| Crystal | Space group | System | Theory | Remark | Directional harmonic mean hole mass ⟨1/mh*⟩⁻¹ [m0] |
|---|---|---|---|---|---|
| tetragonal aluminum orthotantalate (AlTaO4) | P-4m2 | at p = 4.5 GPa | DFT (PBEsol) | doubtful | 1.031 |
| trigonal Tl2LiFeF6 | P-3m1 | - | DFT (r2SCAN) | doubtful | 6.914 |